Computed values

Formula  Symmetry  System  Theory  Result  experimental value
beta-cristobalite silicon dioxide  I4̄2d  +2.4% biaxial strain parallel to (100), zero out-of-plane strain  HSE06+BSE  binding energy of the lowest Q = 0 exciton 1.340 eV; BSE refractive index at 589 nm 1.506  unstrained SiO2 (quartz, P3121): refractive index = 1.553 (at 589.3 nm, 293 K); unstrained SiO2 (α-quartz, P3121): exciton binding energy = 0.6 eV (single crystal, approximate, absorption edge minus first exciton peak)
wurtzite-derived Mg₂PN₃  -  uniaxial strain ε = -0.75% along [001]  HSE06+BSE  binding energy of the lowest Q = 0 exciton 0.605 eV; 589 nm reflectivity 12.69 %; refractive index at a wavelength of 589 nm 2.107  -